DFT results

Within r²SCAN with a full core hole, an O atom (neighbours Ga at 1.89 Å (which has 4 O), Ga at 1.90 Å (4 O), In at 2.28 Å (6 O)) in amorphous-phase InGaZnO₄ (melt-quench model no. 5, without defects, 1 eV smearing, energy calibration from the experimental ZnO peak position) (remark: such values missed their lab check; a learned potential made the glass) is found to have an O K-edge absorption onset at a cross section of 0.25 Mb of 532.40 eV, a center of mass of the O K-edge XAS spectrum between 528 and 548 eV of 538.41 eV, a position of the 1st of 3 absorption peaks at the O K edge of 534.6 eV, an O K-edge NEXAFS peak energy (2nd peak out of 3) of 538.3 eV and an energy of the 3rd of 3 peaks in the O K-edge XAS spectrum of 545.8 eV.